When MnAl2O5 (#9) is calculated with HSE, the computed band gap is 3.05 eV.